When TiPt2Se3Te3 (space group P3m1) (at the lattice parameters of HfPt2Se3Te3) is calculated with rVV10, the bulk modulus is 37 GPa. When CrTa4NbC6 (space group P2/m) is calculated with r2SCAN, the bulk modulus is 307 GPa. We ran HSEsol on Mo4IrRhCo2 (space group P4/mmm) and found that its bulk modulus is 323 GPa. When ZrNbPd12Sb2 (space group I4/mmm) is calculated with PBEsol, the bulk modulus is 189 GPa.